PBEsol ΔSCF on r2SCAN+rVV10 geometries run on bare (10-10) facet of hexagonal wurtzite ZnO, surface Zn atom (bonded to 3 O, and to I of the adsorbate; level with the adsorbate-free surface's top heavy atom) beside reacted SiH2I2 (split into H2ISi (on O and Zn) and I (on Zn)), adsorbed at a surface density of 0.75 × 10¹⁴ per cm² (remark: its lab check passed, but had no case like this; its calibration, in a metal, may not carry over; other products may be lower) finished: core-level Zn 2p3/2 binding energy (from the vacuum level of the adsorbate-free surface, calibrated to one measured line) = 1026.36 eV